Simulation summary

1. InTiPd$_{2}$ [Fm$\bar{3}$m, no. 225]: GGA-PBE energy of formation -0.6 eV per atom
2. tetragonal KN$_{3}$, using the r2SCAN-rVV10 relaxed structure: r²SCAN electronic permittivity 2.53 [experimental value: electronic permittivity = 2.3]